First-principles data

Calculations on an O atom (bonded to 2 In and 2 Zn; 3.32 Å from the defect) at an O vacancy (charge +2; the missing O was bonded to 1 In and 3 Zn; nearest metals Zn at 2.3 Å, In at 2.4 Å, Zn at 2.8 Å, Zn at 2.9 Å and Zn at 3.0 Å) in amorphous InZnO_x (In/Zn = 1/2) with LAK on r2SCAN geometries (remark: such values missed their lab check; a learned potential made the glass) yield a ¹⁷O C_Q of 1.41 MHz.